Simulation summary

1. CaGd₂ThS₆ in Pmn2₁: HSE06 calculated least direct gap 1.59 eV
2. LaW₂SbO₉ in C2/c: HSE06 calculated least direct gap 4.95 eV, calculated band gap with spin-orbit coupling 4.86 eV
3. Mo₃TeS₅ in Cmc2₁: HSE06 calculated least direct gap 1.48 eV, calculated band gap with spin-orbit coupling 1.27 eV
4. calcium dioxide (CaO₂) in I4/mcm: HSE06 calculated least direct gap 5.26 eV